Calculated properties

With r²SCAN, we obtain for Y2TeS2 (space group Immm, #71) a V/N of 30.3 A^3/atom.

Calculations on chalcopyrite BeGeAs2 with r²SCAN yield an EPC constant λ at a p-type doping level of 0.05 holes/atom (r2SCAN) of 0.27, a logarithmic average phonon frequency ω_log at 0.05 holes per atom in r2SCAN of 27.6 meV, a r2SCAN superconducting transition temperature from anisotropic theory with 0.05 holes per atom of 0.0 K and a r2SCAN-calculated critical temperature for superconductivity at a hole doping level of 0.05 per atom of 0.0 K.

Calculations on Hf3C2O (space group C2/m, #12) with r²SCAN+rVV10, from the optical spectrum yield an intraband plasma frequency of 5.23 eV.

Calculations on YGa3N4 (space group Cm, #8) with HSE yield a V/N of 13.0 A^3/atom.